{"compound": "monoclinic Ba₂Ag₂ZrSe₄S", "space_group": "Cm", "method": "DFT-HSE06", "volume [Å³/atom]": 26.5}
{"compound": "tetragonal MgCdCo₂Ni₂In₂", "space_group": "P4̄m2", "method": "DFT-r2SCAN", "remark": "doubtful", "volume [Å³/atom]": 14.9}